Formula & Symmetry & Case & Theory & Remark & Result & measured \\
\hline
Al1 Mn1 Mo1 & I4mm & - & TM & - & near-Fermi-level density of states (DOS, window half-width ≈ 0.2 eV) 0.488 states/eV per atom; average Fermi velocity 3.371 10⁵ m/s & - \\
N1 Ru2 Zr1 & Cmmm & - & DFT-LDA & - & near-Fermi-level density of states (DOS, window half-width ≈ 0.2 eV) 0.675 states/eV per atom & - \\
Au1 Pt1 Rh1 Y1 & Pmmm & - & WC+SOC & - & near-Fermi-level density of states (DOS, window half-width ≈ 0.2 eV) 0.747 states/eV per atom; average Fermi velocity 3.393 10⁵ m/s & - \\
Au1 Cu1 In4 & P4/mmm & - & DFT-LDA & - & near-Fermi-level density of states (DOS, window half-width ≈ 0.2 eV) 0.346 states/eV per atom & - \\
Mo2 W5 & R-3m & same cell size and shape as Ti2W5 & WC & - & near-Fermi-level density of states (DOS, window half-width ≈ 0.2 eV) 0.500 states/eV per atom & - \\
Cu1 Pt1 & P4/mmm & same cell size and shape as PtPd & OFR2 & - & near-Fermi-level density of states (DOS, window half-width ≈ 0.2 eV) 1.051 states/eV per atom; average Fermi velocity 3.600 10⁵ m/s & - \\
S2 Te4 Ti3 & P3m1 & external pressure of 4 GPa & BEEF-vdW & doubtful: the average over energy may be far from the value at the Fermi level itself, and can even change the other way & near-Fermi-level density of states (DOS, window half-width ≈ 0.2 eV) 0.471 states/eV per atom & - \\
ordered Ga1.5Al0.5NAs & R3m & - & HSE06 hybrid DFT & - & near-Fermi-level density of states (DOS, window half-width ≈ 0.2 eV) 0.084 states/eV per atom & - \\
molybdenum diphosphide (MoP2) & C2/m & - & r2SCAN meta-GGA & - & near-Fermi-level density of states (DOS, window half-width ≈ 0.2 eV) 0.221 states/eV per atom & - \\
Cu2 Ge1 Sr1 & R-3m & - & DFT (PBEsol) & - & near-Fermi-level density of states (DOS, window half-width ≈ 0.2 eV) 0.321 states/eV per atom; average Fermi velocity 7.117 10⁵ m/s; G_VRH 32.44 GPa; E_VRH 83.09 GPa; elastic modulus C11 160.0 GPa; elastic modulus C12 54.30 GPa & - \\
Ga2 Se2 Te1 & Immm & - & r2SCAN meta-GGA & doubtful & near-Fermi-level density of states (DOS, window half-width ≈ 0.2 eV) 0.278 states/eV per atom & - \\
NaCl-type gallium telluride & - & -2% uniaxial strain parallel to [111] & HISS+SOC & - & near-Fermi-level density of states (DOS, window half-width ≈ 0.2 eV) 0.378 states/eV per atom; average Fermi velocity 11.70 10⁵ m/s; energy relative to the unstrained structure -0.742 meV per atom; uniaxial stress σ (positive in tension) 0.094 GPa & - \\
CaNi2B2 & C2/c & - & r2SCAN meta-GGA & - & near-Fermi-level density of states (DOS, window half-width ≈ 0.2 eV) 0.235 states/eV per atom & - \\
Cu1 In1 Pd4 & P3m1 & - & HSEsol & - & near-Fermi-level density of states (DOS, window half-width ≈ 0.2 eV) 0.473 states/eV per atom; spin polarisation near the Fermi level -37.49 % & - \\
Ag1 Al4 & R-3m & - & r2SCAN meta-GGA & - & near-Fermi-level density of states (DOS, window half-width ≈ 0.2 eV) 0.291 states/eV per atom & - \\
Nb1 Ti5 & Cmmm & - & DFT (PBEsol) & - & near-Fermi-level density of states (DOS, window half-width ≈ 0.2 eV) 1.926 states/eV per atom & - \\
Ag1 Pd1 Sn2 & P4/mmm & same cell size and shape as AgInSn2 & BLYP & - & near-Fermi-level density of states (DOS, window half-width ≈ 0.2 eV) 0.500 states/eV per atom; average Fermi velocity 5.643 10⁵ m/s & - \\
Ru1 Ti2 & P4/mmm & - & HSE12 & - & near-Fermi-level density of states (DOS, window half-width ≈ 0.2 eV) 0.501 states/eV per atom & - \\
Ca1 Co2 O6 & P-31m & - & PBEsol+SOC & - & near-Fermi-level density of states (DOS, window half-width ≈ 0.2 eV) 0.558 states/eV per atom; largest atomic spin magnetic moment 1.089 μ_B; max. abs. orbital moment on a single atom 0.037 μ_B & - \\
Au4 Mn1 & I4/m & same cell size and shape as TiAu4 & HISS & - & near-Fermi-level density of states (DOS, window half-width ≈ 0.2 eV) 0.226 states/eV per atom; spin polarisation near the Fermi level -3.29 %; largest atomic spin magnetic moment 4.582 μ_B & unstrained Au4 Mn1 (I4/m): ordered moment = 4.15 μB (for Mn, ordered alloy) \\
C3 Ta2 V1 W1 & R3m & - & DFT (PBEsol) & - & near-Fermi-level density of states (DOS, window half-width ≈ 0.2 eV) 0.427 states/eV per atom; G_VRH 140.1 GPa; E_VRH 364.5 GPa; elastic modulus C11 543.5 GPa; elastic modulus C12 163.7 GPa; elastic modulus C13 208.3 GPa & - \\
Au1 Hf1 Mn1 Ti1 & P4mm & - & DFT (PBEsol) & - & near-Fermi-level density of states (DOS, window half-width ≈ 0.2 eV) 0.799 states/eV per atom; average Fermi velocity 3.398 10⁵ m/s; G_VRH 45.34 GPa; E_VRH 124.9 GPa; elastic modulus C11 261.8 GPa; elastic modulus C12 99.85 GPa & - \\
Pt1 Te5 & P2/m & - & rMS-RPBEl & - & near-Fermi-level density of states (DOS, window half-width ≈ 0.2 eV) 0.273 states/eV per atom & - \\
InGaBi2 & P-4m2 & - & DFT (PBEsol) & - & near-Fermi-level density of states (DOS, window half-width ≈ 0.2 eV) 0.119 states/eV per atom & - \\
Ag1 Al1 Au1 Y1 & F-43m & same cell size and shape as YAuAgIn & WC & - & near-Fermi-level density of states (DOS, window half-width ≈ 0.2 eV) 0.411 states/eV per atom; average Fermi velocity 6.825 10⁵ m/s & - \\
ordered Ba0.5Ca0.5HgAl & P-3m1 & - & SCAN & - & near-Fermi-level density of states (DOS, window half-width ≈ 0.2 eV) 0.357 states/eV per atom & - \\
Ca1 Pd2 Sn1 & R-3m & - & DFT-LDA & - & near-Fermi-level density of states (DOS, window half-width ≈ 0.2 eV) 0.506 states/eV per atom; average Fermi velocity 6.958 10⁵ m/s & - \\
L12 Fe3Pt & Pm-3m & -1.5% biaxial strain in the (111) plane & r2SCAN+SOC & - & near-Fermi-level density of states (DOS, window half-width ≈ 0.2 eV) 0.863 states/eV per atom; largest atomic spin magnetic moment 3.036 μ_B; max. abs. orbital moment on a single atom 0.089 μ_B & unstrained Fe3Pt (ordered fcc, Pm-3m): ordered moment = 2.7 μB (for Fe) \\
MgNbPt2 & P4/mmm & - & HSE06 hybrid DFT & - & near-Fermi-level density of states (DOS, window half-width ≈ 0.2 eV) 0.261 states/eV per atom; G_VRH 99.86 GPa; E_VRH 252.2 GPa; elastic modulus C11 357.3 GPa; elastic modulus C12 67.33 GPa; elastic modulus C13 126.2 GPa & - \\
infinite-layer CaFeO2 & P4/mmm & - & WC & - & near-Fermi-level density of states (DOS, window half-width ≈ 0.2 eV) 0.464 states/eV per atom; average Fermi velocity 3.565 10⁵ m/s; spin polarisation near the Fermi level -61.65 %; largest atomic spin magnetic moment 2.722 μ_B & - \\
Ga1 Ge2 Sb1 & I-42d & - & r2SCAN meta-GGA & - & near-Fermi-level density of states (DOS, window half-width ≈ 0.2 eV) 0.011 states/eV per atom & - \\
ZrTi2Se6 & P-3m1 & -3.6% uniaxial strain along [1-100], other dimensions held & LAK & - & near-Fermi-level density of states (DOS, window half-width ≈ 0.2 eV) 0.151 states/eV per atom & - \\